Simulation summary

crystal, space group, functional, states at the Fermi level [per eV per atom]
TiCuAu2, #47, DFT (r2SCAN), 0.42
Pd8Zn2In, #71, DFT (r2SCAN), 0.44
Au4SnSb2, #15, DFT (r2SCAN), 0.32
Ti3PdZn2, #99, DFT (r2SCAN), 0.52
Mg2Au9Zn, #123, DFT (r2SCAN), 0.30
Fe3Co4Ir, #123, DFT (r2SCAN), 0.66
Ti6MnCu, #139, DFT (r2SCAN), 0.83
AgRuO3, #47, DFT (r2SCAN), 0.46
Zr2IrGe, #11, DFT (r2SCAN), 0.82
LaSn2, Cmmm, DFT (r2SCAN), 0.44
Y3Ni2Ir7, #166, DFT (r2SCAN), 0.84
Sr2MgSn2, C2/m, DFT (r2SCAN), 0.10